First-principles data

1. 4H-SiC in P63mc, Y on C's site, 4H polytype, quasi-cubic (k) C site, charge +2, 1 unpaired electron, Y relaxed off the site, no free-carrier scattering, 1e20 defects/cm³: HSE06 (partly with r²SCAN force constants) + T-matrix and Boltzmann transport (remark: the same calculation in r2SCAN missed its lab check on dopants that give free carriers; the defect's scattering is probably a little low; leaves out scattering by the defect's spin or reorientation; from a small supercell, whose images affect the defect strongly) average phonon-defect scattering rate at 2 THz 2.8 ns⁻¹, average phonon-defect scattering rate at 3 THz 170 ns⁻¹, average phonon-defect scattering rate at 4 THz 130 ns⁻¹, average phonon-defect scattering rate at 6 THz 200 ns⁻¹, average phonon-defect scattering rate at 8 THz 240 ns⁻¹, average phonon-defect scattering rate at 12 THz 250 ns⁻¹